| Crystal | Space group | Case | Method | Remark | Result |
|---|---|---|---|---|---|
| InGa$_2$NSb$_2$ | No. 8 | - | HSE03 | - | average DOS within approximately ±0.2 eV of the Fermi level 0.096 states/eV per atom |
| Ti$_4$N | No. 65 | - | r2SCAN meta-GGA | - | average DOS within approximately ±0.2 eV of the Fermi level 0.584 states/eV per atom; unscreened plasma energy averaged over polarisation directions 2.704 eV; direction-averaged ρλ 20.37 10⁻¹⁶ Ω m² |
| Sc$_3$MgO | No. 221 | keeping the Sc$_3$ZnO lattice | r2SCAN meta-GGA | - | average DOS within approximately ±0.2 eV of the Fermi level 0.454 states/eV per atom; unscreened plasma energy averaged over polarisation directions 3.058 eV; direction-averaged ρλ 19.18 10⁻¹⁶ Ω m² |
| Au$_2$Ni$_3$Sn$_2$ | No. 166 | - | DFT-LDA | - | average DOS within approximately ±0.2 eV of the Fermi level 0.452 states/eV per atom |
| Mo$_3$Ir | No. 223 | 5 GPa | HSEsol | - | average DOS within approximately ±0.2 eV of the Fermi level 0.792 states/eV per atom |
| CaPdAgZn | No. 160 | - | r2SCAN+SOC | - | average DOS within approximately ±0.2 eV of the Fermi level 0.368 states/eV per atom; average Fermi velocity 8.601 10⁵ m/s |
| CaCd$_2$La | No. 225 | - | DFT (PBEsol) | - | average DOS within approximately ±0.2 eV of the Fermi level 0.715 states/eV per atom; average Fermi velocity 4.539 10⁵ m/s; G$_{Hill}$ 23.10 GPa; isotropic Young's modulus in the Voigt–Reuss–Hill (VRH) scheme 59.26 GPa; second-order elastic constant C$_{11}$ 63.43 GPa; second-order elastic constant C$_{12}$ 36.52 GPa |
| ordered Ba$_{0.5}$Sr$_{0.5}$Ga$_2$ | No. 191 | - | r2SCAN meta-GGA | - | average DOS within approximately ±0.2 eV of the Fermi level 0.451 states/eV per atom; unscreened plasma energy averaged over polarisation directions 3.397 eV; basal-plane Drude plasma energy ħω_p 3.974 eV; c-axis Drude plasma frequency 1.741 eV; direction-averaged ρλ 23.12 10⁻¹⁶ Ω m²; product of resistivity and electron mean free path in the ab plane 17.31 10⁻¹⁶ Ω m² |
| InTe | Fm-3m | +2.4% biaxial strain in the (111) plane, other dimensions held | HSE06 hybrid DFT | doubtful: the k-mesh, or the interpolation on it, may be too coarse | average DOS within approximately ±0.2 eV of the Fermi level 0.486 states/eV per atom; average Fermi velocity 9.306 10⁵ m/s |
| RbCO$_3$ | No. 167 | (11$\bar{2}$0)-plane biaxial strain: -2.4% | r2SCAN meta-GGA | doubtful: the average over energy may be far from the value at the Fermi level itself, and can even change the other way | average DOS within approximately ±0.2 eV of the Fermi level 1.101 states/eV per atom |
| Pd$_5$In | No. 123 | keeping the Au$_5$In lattice | HSE06 hybrid DFT | - | average DOS within approximately ±0.2 eV of the Fermi level 0.632 states/eV per atom |
| Pt$_7$Ni | No. 225 | (001)-plane biaxial strain: -1% | r2SCAN+rVV10 | - | average DOS within approximately ±0.2 eV of the Fermi level 1.390 states/eV per atom; spin polarization near E$_F$ -30.19 %; maximum spin magnetic moment on a single atom 1.120 μ_B; strain energy 2.886 meV atom⁻¹; mean in-plane normal stress in the tension-positive convention -3.194 GPa |
| Lu$_3$AgGa$_2$ | No. 123 | - | r2SCAN meta-GGA | - | average DOS within approximately ±0.2 eV of the Fermi level 0.574 states/eV per atom |
| AgAl | P4/mmm | - | MS0 | - | average DOS within approximately ±0.2 eV of the Fermi level 0.371 states/eV per atom; average Fermi velocity 9.564 10⁵ m/s |
| Fe$_3$Ni$_4$Ga | No. 123 | - | HISS | doubtful: it relaxed to a cell whose proportions differ from the given one's by over 8% | average DOS within approximately ±0.2 eV of the Fermi level 0.190 states/eV per atom; spin polarization near E$_F$ 12.58 %; maximum spin magnetic moment on a single atom 3.560 μ_B |
| Ag$_3$Al | No. 194 | - | AM05 | - | average DOS within approximately ±0.2 eV of the Fermi level 0.296 states/eV per atom |